{"formula": "Ca2Rh2Hg", "sg": "Immm, No. 71", "xc": "HISS", "lowest optical phonon at the zone centre (negative if imaginary) [cm⁻¹]": 82.58}
{"formula": "Ti3Mo2", "sg": "R-3m, No. 166", "xc": "HISS", "lowest optical phonon at the zone centre (negative if imaginary) [cm⁻¹]": 137.4}
{"formula": "NiAg4Cu2", "sg": "I4/mmm, No. 139", "xc": "EAM (force field)", "lowest optical phonon at the zone centre (negative if imaginary) [cm⁻¹]": -51.63}
{"formula": "TiTaW2Mo4", "sg": "P4/mmm, No. 123", "xc": "PET-MAD-S 1.6 (machine-learned potential)", "lowest optical phonon at the zone centre (negative if imaginary) [cm⁻¹]": 112.1}
{"formula": "NaAgIn2S2Te2", "sg": "C2, No. 5", "xc": "hybrid DFT (HSE06)", "lowest optical phonon at the zone centre (negative if imaginary) [cm⁻¹]": 35.84}
{"formula": "TaNbN", "sg": "P4/nmm, No. 129", "xc": "rev-vdW-DF2", "lowest optical phonon at the zone centre (negative if imaginary) [cm⁻¹]": 99.40}
{"formula": "BaSrLa2Pt8", "sg": "Immm", "case": "on the lattice of BaSrLa2Au8", "xc": "DFT (PBEsol)", "lowest optical phonon at the zone centre (negative if imaginary) [cm⁻¹]": 29.69}
{"formula": "Ni3Sn", "sg": "P6_3/mmc, No. 194", "case": "(0001) biaxial strain, ε = +0.8%", "xc": "DFT (r2SCAN)", "lowest optical phonon at the zone centre (negative if imaginary) [cm⁻¹]": 98.24}